{"formula": "bare (010) face of beta-Ga₂O₃", "case": "C atom (in C2H3O2; bonded to 2 O and C) of reacted acetic acid (split into C2H3O2 (on Ga) and H (on O)), adsorbed at an areal density of 0.73/nm²", "xc": "HSE06 ΔSCF on r2SCAN+rVV10 geometries", "remark": "not checked against measurements; the surface is metastable, as it has a lower form; other products may be lower; less sure, as electrons probably drifted into a level that the hole pulls down", "core-level C 1s binding-energy shift (relative to C bonded to 2 O and C in gaseous AcOH) [eV]": 0.03}
{"formula": "an O vacancy near the interface of HfO2/SiO2 on Si(110)", "case": "2.2 Å into the amorphous SiO2 from interface 2, the first interface of SiO2 with HfO2, at a site bonded to 1 Hf + 1 Si", "xc": "HISS", "remark": "one site in one model; one charge is only metastable; the same calculation in HSE06 missed its lab check", "transition level above valence band of Si (+2/+1) [eV]": -0.96, "transition level above valence band of Si (+1/0) [eV]": -0.44}